Computed values

At the HSE06 on r²SCAN geometries level, an O atom (bonded to 1 In, 1 Ga and 2 Zn; 3.53 Å from the defect) at interstitial H (charge -1; as H on metal; nearest metals Ga at 1.6 Å, Zn at 2.9 Å, Ga at 3.2 Å, In at 3.2 Å and Ga at 3.3 Å) in amorphous InGaZnO₄ (remark: such values missed their lab check; a learned potential made the glass; usually not the lowest form at this charge) shows a C_Q (e²qQ/h) of ¹⁷O of -3.69 MHz.